Computed values

- HfO$_{2}$/N-incorporated SiO$_{2}$ on (001) silicon, model's 7 Hf atoms bonded to seven O in the amorphous HfO2 in a stack: PBEsol on HSE06 geometries (remark: atoms' shifts narrowly missed their lab check; one small model of the interface; the frozen core made Hf's shifts 21% too large in test molecules) average initial-state hafnium 4f core-level binding energy shift with respect to the mean line position within the amorphous HfO$_{2}$ 0.14 eV, lowest value of the initial-state Hf 4f core-level shift (CLS) with the mean line inside the a-HfO$_{2}$ layer taken as zero -0.27 eV, highest initial-state Hf 4f binding energy shift with respect to the average inside the a-HfO$_{2}$ 0.46 eV